Computed values

Compound, Functional, Remark, Result
"Fm-3m Al(100) on Fm-3m CaS(100), fit 2", r2SCAN+rVV10, this method failed a lab check: work of separation, interfacial work of separation 0.508 J/m2
AlP (110) deposited on GdTaO4 (001), r2SCAN+rVV10, -, interfacial work of separation 1.14 J/m2; smallest cross-interface atomic separation 1.78 Å; potential step due to the interface dipole 1.06 eV